Computed values

| Crystal | Space group | Case | Theory | Remark | Result |
|---|---|---|---|---|---|
| baddeleyite (ZrO2) | - | defect pair of a hydrogen interstitial and a chlorine substitutional on oxygen, net charge +1, electron spin 1/2, host O site with 3 bonds to Zr averaging 2.09 Å, symmetry close to C1 | PBEsol on HSE06 geometries | this charge is never the stable one | net spin magnetization summed over all Cl sites 0.02 electrons; net spin magnetization summed over all H sites 0.04 electrons; net spin magnetization summed over all O sites 0.28 electrons; net spin magnetization summed over all Zr sites 0.67 electrons |
| zinc blende BAs | - | nickel substitutional on boron, total spin moment of 2 μB in the -1 charge state and 1 μB in the -2 charge state | HISS + one-dimensional multiphonon theory with HSE06 coupling | from an extrapolated curve; such values missed their lab check badly, and real capture can be far faster | σ_n (direct multiphonon, 300 K, q = -1) 9.5e-19 cm² |
| SiH3Cl adsorbed on Si-terminated tetragonal MoSi2(112) precovered with 1.8 C6H6 per nm² | - | 1.65 nm² cell | RPBE//rev-vdW-DF2 | the same calculation in rev-vdW-DF2 missed its lab check on clean surfaces | energy of adsorption (negative = exothermic) 0.20 eV |
| H in a subsurface interstice of ferromagnetic Ni(111) | - | 10.5 H/nm² adlayer (5 per cell), weakest-bound atom placed in its most stable position 2.15 to 4.3 Å beneath the surface, all others adsorbed | rev-vdW-DF2 | - | frequency ν of the softest of the three localized H modes with the host held fixed 807 1/cm; H vibrational frequency (second highest of three modes, frozen lattice) 815 1/cm; frequency ν of the stiffest of the three localized H modes with the host held fixed 826 1/cm |
| aqueous Si-O hydrolysis of the Si(OH)2-O bond in the ring cluster Si(OH)2O(SiH2O)3 (model of SiO2), NH3-assisted | - | 3 added explicit waters, c(etchant) = 1 mol/L, along the associative path | LC-ωPBE-D3(BJ)/SMD//B3LYP-D4 | this method missed its lab check; the change with temperature is unreliable | decadic logarithm of the Eyring–Polanyi rate per bond in s⁻¹ at 80 °C with etchant at 1 mol dm⁻³ 2.0 |
| reconstructed a-InGaZnO4 surface with OH, further modified with 3.4 HCl per nm² | - | recoil ejection of Cl from the surface, outward normal impulse on an outermost chlorine atom bound to 1 surface zinc atom, 1.16 nm² simulation cell at 0 K | r²SCAN molecular dynamics | not checked against measurements; the fragment may still share charge with the slab where its flight was stopped; a learned potential made the glass; from the kinematics of one elastic head-on hit from behind, so not a sputtering threshold | E_min for He ions to deliver the threshold recoil 15.2 eV; E_min for Ne ions to deliver the threshold recoil 6.01 eV; E_min for Ar ions to deliver the threshold recoil 5.58 eV; E_min for Kr ions to deliver the threshold recoil 6.65 eV; E_min for Xe ions to deliver the threshold recoil 8.30 eV; electron energy E_e required to produce the threshold recoil in a head-on elastic collision 83.1 keV |
| ZrHfO4 | P2_1, No. 4 | nitrogen interstitial, ordered alloy | r2SCAN | - | nearest-neighbour distance d_NN of N (neighbour: O), charge +2 1.32 Å |
| interfacial V in the Cu(111)/N-TiN(111) coincidence interface (N-terminated TiN) | - | interfacial solute density of one atom per 0.66 nm², 4:3 surface cells in coincidence at 30°, TiN side strained by -2.4% and -2.4% | r2SCAN | not checked against measurements; an idealized interface, with no sites tried inside the TiN; the two sides sheared, so it depends on the coverage | surface segregation energy, substitutional solute in bulk Cu to the TiN fracture surface, negative if bound -3.50 eV |
| wurtzite AlN | - | defect pair of a magnesium substitutional on aluminum and a boron substitutional on aluminum, charge +1, Cs symmetry, local vibrational mode: the highest of 2, mainly a stretch of N-B | r2SCAN | - | KE(defect B)/KE(mode) 0.62; mode kinetic energy fraction on N at 1.48 Å from the defect's B 0.30; vibration angle of the defect's B atom with respect to the c-axis 14 ° |
| Zn substituting for Sc at the Σ5 (310)[001] symmetric tilt grain boundary in L12 Al3Sc | - | 1.89 solute atoms per nm² | LAK + Landauer transport | the same calculation in r2SCAN missed its lab check on pure metals' clean boundaries; may not be converged | added area-specific resistance vs. the undoped boundary -0.1 fΩ m²; resistance-area product 1.71 fΩ m²; electron reflection coefficient R (mean) 49.7 %; Landauer conductance per unit cross-sectional area 0.2904 ×10¹⁵ S/m² |
| α-Al2O3 | - | defect pair of an yttrium substitutional on aluminum and a nitrogen substitutional on oxygen, q = +1, point group C1 | r2SCAN | - | length of the defect's N-O bond 1.567 Å; net spin magnetic moment 0 μB |
| beta-SiC | - | tungsten substitutional on silicon, neutral defect with 2 unpaired electrons | r²SCAN + T-matrix and Boltzmann transport | this method missed its lab check; leaves out scattering by the defect's spin or reorientation | critical defect concentration for a 10% drop in κ_L at room temperature 2.2e+18 per cm³; critical defect concentration for a 50% drop in κ_L at room temperature 4.4e+19 per cm³ |